Q: What does DFT (PBEsol) give for K₃MoF₆ in Fm3̄m, no. 225 (under 10 GPa)?
A: The atomic volume is 15.3 A^3/atom.